Computed values

We ran harmonic transition-state theory on r²SCAN+rVV10//rev-vdW-DF2 on the dissociation of adsorbed CH$_3$CH$_2$CH$_2$CH$_2$ into adsorbed CH$_3$CH$_2$CH$_2$CH and H on Rh(100) (remark: the same calculation in rev-vdW-DF2 missed its lab check on barriers) and found that its lg(k$_{fwd}$/s⁻¹) at 200 °C is 10.9, its lg(k$_{fwd}$/s⁻¹) at 300 °C is 11.3, its lg(k$_{fwd}$/s⁻¹) at 400 °C is 11.6 and its log10 k$_b$ (s⁻¹ per site, unit coverages) at 300 °C is 6.5.